We ran CCSD(T)//ωB97X-D3(BJ) on gaseous SnCl3(NMe2) (name: trichloro(dimethylamido)tin) (remark: not checked against measurements) and found that its vertical ionization energy is 9.11 eV, its adiabatic ionization energy is 8.39 eV, its vertical electron affinity is 0.54 eV, its adiabatic electron affinity is 1.91 eV and its anion vertical detachment energy is 3.17 eV.
We ran r²SCAN+rVV10//rev-vdW-DF2 on NH adsorbed on Al/Cu-terminated θ-CuAl2(101) (remark: the same calculation in rev-vdW-DF2 missed its lab check) and found that its formation energy (against NH3(g) and H2(g)) is -0.66 eV.
We ran PBEsol on r²SCAN geometries on Re diffusion by exchange with a vacancy in ZrSi2 (space group Cmcm) (on Zr's site, paired with a vacancy of Zr, axes c < a < b, rich limits set by the pure elements or spontaneous vacancies, ignoring other compounds) (remark: the same calculation in r2SCAN missed its lab check; an upper bound; diffusion in real samples may be far faster) and found that its activation energy of diffusion with equilibrium vacancies (Zr-rich) is 7.43 eV and its activation energy of diffusion with equilibrium vacancies (Si-rich) is 5.16 eV.
When 2H-MoSe2 (P63/mmc) with Cl on 2.08% of the Se sites (6.7×10²⁰ cm⁻³) (bulk layered crystal, periodic array of neutral dopants, at the undoped r2SCAN+rVV10 lattice, site symmetry 3m, no spin-orbit coupling) is calculated with HSE06 on r²SCAN+rVV10 geometries (remark: not checked against measurements; another form is close in energy, and other methods may prefer it; the sampled k-points may miss some valleys), the Fermi level above the conduction band edge (undoped host with as many electrons in jellium) is 0.145 eV.
When the reaction Ge-O + HBr → Ge-Br + H-O of one molecule with one Ge-O bond in amorphous GeO2 (at one 1.75 Å bond picked as typical, with the attacked Ge bonded to 4 O, and the leaving O to 2 Ge at an angle of 135° to the bond, in the product) is calculated with r²SCAN+rVV10 (remark: a learned potential made the glass; the attacked bond doesn't fully break), the distance from the attacked Ge to the leaving O is 2.17 Å, the distance from the attacked Ge to the molecule's Br is 2.34 Å, the distance from the molecule's Br to the transferred H is 3.84 Å and the distance from the leaving O to the transferred H is 0.98 Å.
We ran PBEsol on rescaled r²SCAN geometries on a free-standing 0.44 nm thick (110) film of Ru2Al3 (space group I4/mmm) (2 atomic layers) (remark: this method missed its lab check on elements' work functions) and found that its work function is 4.69 eV.
When the complex formed by substitutional F on the O site and an O vacancy (F_O–V_O) in zircon-type HfSiO4 (charge -2, spin 1/2, about Cs symmetry, nucleus: O with 1 Si at 1.62 Å and 2 Hf at 2.11 to 2.25 Å, 3.91 Å from the atom with the most spin, mean of 2 alike) is calculated with PBEsol on HSE06 geometries, the isotropic ¹⁷O hyperfine coupling a is -12.1 MHz, the axial ¹⁷O hyperfine coupling b (A∥ = a + 2b) is -1.55 MHz and the net spin on the atom (in its Voronoi cell) is 0.025 electrons.
We ran r²SCAN+rVV10 on P42/nmc tetragonal HfO2 containing 6.25% calcium and 12.5% tantalum on the metal sites (stress-free, one quasi-random Hf26Ta4Ca2O64 cell) (remark: the tetragonal cell is distorted, and is tetragonal only on average) and found that its mean Bader charge of Ta is 3.02 e, its mean Bader charge of Hf is 2.73 e, its mean Bader charge of Ca is 1.60 e and its mean Bader charge of O is -1.35 e.
When a zero-bias MIM junction of FE ZrO2(001) (Pca2_1) with Mo(110) on both sides (8 cation planes thick, bcc Mo strained to fit the film, abrupt single-domain model, polarization counted from cubic fluorite, with 1 O added for each outermost cation at its top interface) is calculated with TASK on r²SCAN+rVV10 geometries (remark: not checked against measurements), the difference between the polarities in the two interfaces' mean electron barrier (polarized up minus down) is -0.19 eV.
When B hopping between interstitial positions in GaSb (path: the lowest for long-range travel, charge +1) is calculated with DFT (PBEsol) (remark: a rival form or path lies close; not checked against measurements), the migration volume (positive if pressure raises the barrier) is 12.9 Å³, the slope of the migration barrier with tensile biaxial strain in the (001) plane (minimum over orientations) is -66 meV/%, the slope of the migration barrier with tensile biaxial strain in the (001) plane (maximum over orientations) is 8 meV/%, the slope of the migration barrier with tensile strain under uniaxial stress along [110] (minimum over orientations) is -65 meV/% and the slope of the migration barrier with tensile strain under uniaxial stress along [110] (maximum over orientations) is 11 meV/%.
We ran HSE06 hybrid DFT on substitutional Ge on the Cd site (Ge_Cd) in CdTe (net spin 0 μB at charge +2 and 1 μB at charge +1) (remark: such barriers missed their lab check, and real ones can be far lower) and found that its Marcus capture barrier (electron capture at charge +2) is 0.24 eV, its classical capture barrier from the configuration-coordinate curves (hole capture at charge +1) is 0.02 eV and its Marcus capture barrier (hole capture at charge +1) is 0.01 eV.
When an O atom (bonded to 3 Ga; 1.57 Å from the defect) at interstitial H (charge +1; as a hydroxyl; nearest metals Ga at 2.4 Å, Ga at 2.5 Å, Ga at 2.6 Å, In at 2.8 Å and Ga at 2.8 Å) in amorphous indium-gallium oxide (1:5 In:Ga) is calculated with HSE06 on r²SCAN geometries (remark: such values missed their lab check; a learned potential made the glass), the quadrupole coupling C_Q of ¹⁷O is 4.48 MHz.
We ran r2SCAN meta-GGA on the complex formed by substitutional B on the Ga site and an As vacancy (B_Ga–V_As) in GaAs (net spin 0 μB at charge +3 and 1 μB at charge +2) (remark: one charge is never the lowest (negative U); such energies were too low in their lab check) and found that its vertical emission energy if radiative (electron capture at charge +3) is 0.71 eV and its vertical photoionization energy (hole release from charge +3) is 0.25 eV.
When an ordered monolayer of the alkyne C14H26 (R-C≡CH → RCC* + ½ H2, R = dodecyl) on adsorbate-free Rh(111) surface (5.36 molecules per nm², 1 per cell) is calculated with BEEF-vdW on rev-vdW-DF2 geometries (remark: not checked against measurements), the reaction energy per molecule (from the uncoated surface and the gas, negative if favourable) is -2.25 eV and the work function of the uncoated surface is 5.36 eV.
We ran PBEsol with a finer k-mesh on r²SCAN+rVV10 geometries on FE HfO2(001) (Pca2_1) between Si-terminated WSi2(001) plates with no voltage across them (8 cation planes thick, tetragonal WSi2 strained to fit the film, abrupt single-domain model, polarization counted from cubic fluorite) (remark: the same calculation in r2SCAN+rVV10 missed its lab check; includes any change in the interface's bonding) and found that its change in the electron barrier on polarization switching (pointing away from the electrode minus toward it) is -0.93 eV.
We ran r2SCAN meta-GGA on substitutional Ag on the Zn site (Ag_Zn) in ordered ZnSe0.25S0.75 (space group P-43m) (an ordered alloy) and found that its distance from the Ag atom to its nearest neighbour, S (charge 0) is 2.46 Å, its displacement of the Ag atom from the lattice site (charge 0) is 0.10 Å, its distance from the Ag atom to its nearest neighbour, S (charge -1) is 2.49 Å and its displacement of the Ag atom from the lattice site (charge -1) is 0.13 Å.